Calculated properties

MS2 predicts that ordered Cs0.5K0.5Cl (R-3m) ((0001)-plane biaxial strain: +1%, cell clamped out of plane) has an elastic strain energy of 0.271 meV per atom and a mean in-plane stress (negative in compression) of 0.335 GPa.